First-principles data

According to HSE06, AgBiF4 (P4/mmm) has an average volume per atom of 15.5 Å^3/atom.

At the PET-MAD-S 1.6 (machine-learned potential) level, Mo3Ti4 (C2/m, monoclinic) shows an average volume per atom of 16.1 Å^3/atom.

According to PBEsol, MnTlAsI6 (P312, trigonal) has an average volume per atom of 38.2 Å^3/atom.

At the PET-MAD-S 1.6 (machine-learned potential) level, Sc4Y2AsS5 (P1, triclinic) shows an average volume per atom of 19.4 Å^3/atom.